[r2SCAN+rVV10] germanium(II) iodide (space group R-3m): n(Ge 4s) per atom summed over filled states = 2.0, band center ε_4s − E_VBM of occupied Ge states = -6.56 eV, n(Ge 4p) per atom summed over filled states = 1.9, n(I 5p) per atom summed over filled states = 5.1, band center ε_5p − E_VBM of occupied I states = -2.12 eV
[DFT-r2SCAN] Ba3AuGa (space group Fmmm): n(Ba 5p) per atom summed over filled states = 6.0, mean energy of the filled barium 5p states measured from the Fermi level = -14.33 eV, n(Au 5d) per atom summed over filled states = 9.8, mean energy of the filled gold 5d states measured from the Fermi level = -4.69 eV, n(Ga 4s) per atom summed over filled states = 1.5, mean energy of the filled gallium 4s states measured from the Fermi level = -5.50 eV
[r2SCAN+rVV10] KCdAsBr6 (space group P312): n(K 3p) per atom summed over filled states = 6.0, band center ε_3p − E_VBM of occupied K states = -12.09 eV, n(Cd 4d) per atom summed over filled states = 10, band center ε_4d − E_VBM of occupied Cd states = -7.17 eV, n(As 4s) per atom summed over filled states = 2.0, band center ε_4s − E_VBM of occupied As states = -9.19 eV
[r2SCAN+rVV10] CsUTiTe5 (space group Pmma): n(Cs 5p) per atom summed over filled states = 6.0, mean energy of the filled cesium 5p states measured from the Fermi level = -8.83 eV, n(U 6d) per atom summed over filled states = 2.6, n(U 5f) per atom summed over filled states = 3.0, mean energy of the filled uranium 5f states measured from the Fermi level = -0.71 eV, n(Ti 3d) per atom summed over filled states = 2.8
[DFT-r2SCAN] Cs2IrH4F10 (space group P21/c): n(Cs 5p) per atom summed over filled states = 6.0, band center ε_5p − E_VBM of occupied Cs states = -6.29 eV, n(Ir 5d) per atom summed over filled states = 6.4, band center ε_5d − E_VBM of occupied Ir states = -3.18 eV, n(H 1s) per atom summed over filled states = 0.3, band center ε_1s − E_VBM of occupied H states = -7.86 eV
[DFT-r2SCAN] Sc2GaBi (space group Cmcm): n(Bi 6s) per atom summed over filled states = 1.7, mean energy of the filled bismuth 6s states measured from the Fermi level = -11.08 eV, n(Bi 6p) per atom summed over filled states = 3.9, mean energy of the filled bismuth 6p states measured from the Fermi level = -2.54 eV
[r2SCAN+rVV10] K2LaP2S7 (space group P21/c): n(K 3p) per atom summed over filled states = 6.0, band center ε_3p − E_VBM of occupied K states = -12.87 eV, n(La 5d) per atom summed over filled states = 1.7, n(La 4f) per atom summed over filled states = 0.2, band center ε_4f − E_VBM of occupied La states = -1.21 eV, n(P 3p) per atom summed over filled states = 2.9
[r2SCAN+rVV10] C10H16Br6In2P2 (space group Pm): n(In 5s) per atom summed over filled states = 0.9, band center ε_5s − E_VBM of occupied In states = -5.44 eV, n(In 5p) per atom summed over filled states = 1.5, n(C 2p) per atom summed over filled states = 3.3, n(P 3p) per atom summed over filled states = 2.9, n(H 1s) per atom summed over filled states = 0.6
[DFT-r2SCAN] Ta2W4Mo (space group R-3m): n(Ta 5d) per atom summed over filled states = 3.9, mean energy of the filled tantalum 5d states measured from the Fermi level = -2.45 eV, n(W 5d) per atom summed over filled states = 4.9, mean energy of the filled tungsten 5d states measured from the Fermi level = -2.65 eV, n(Mo 4d) per atom summed over filled states = 5.3, mean energy of the filled molybdenum 4d states measured from the Fermi level = -2.36 eV
[DFT-r2SCAN] VZn2In (space group P4/mmm): n(In 5p) per atom summed over filled states = 3.1, mean energy of the filled indium 5p states measured from the Fermi level = -3.81 eV
[DFT-r2SCAN] GaAl3N4 (space group P-43m): n(N 2p) per atom summed over filled states = 4.5, band center ε_2p − E_VBM of occupied N states = -2.24 eV
[DFT-r2SCAN] Tm4Ni2InGe4 (space group C2/m): n(In 5p) per atom summed over filled states = 2.1, mean energy of the filled indium 5p states measured from the Fermi level = -3.24 eV, n(Ge 4s) per atom summed over filled states = 1.3, mean energy of the filled germanium 4s states measured from the Fermi level = -9.12 eV, n(Ge 4p) per atom summed over filled states = 3.1, mean energy of the filled germanium 4p states measured from the Fermi level = -3.14 eV
[r2SCAN+U] MgNi2O3 (space group P-3m1): n(Ni 3d) per atom summed over filled states = 8.2, band center ε_3d − E_VBM of occupied Ni states = -2.49 eV, n(O 2p) per atom summed over filled states = 5.3, band center ε_2p − E_VBM of occupied O states = -2.86 eV
[DFT-r2SCAN] YNi4Ge (space group Cmmm): n(Ge 4p) per atom summed over filled states = 3.2, mean energy of the filled germanium 4p states measured from the Fermi level = -4.34 eV
[DFT-r2SCAN] delta-elemental gallium: n(Ga 4s) per atom summed over filled states = 1.1, mean energy of the filled gallium 4s states measured from the Fermi level = -5.65 eV, n(Ga 4p) per atom summed over filled states = 1.8, mean energy of the filled gallium 4p states measured from the Fermi level = -4.26 eV
[r2SCAN+rVV10] AlC3N3Cl6 (space group P-1): n(Cl 3p) per atom summed over filled states = 5.2, band center ε_3p − E_VBM of occupied Cl states = -1.82 eV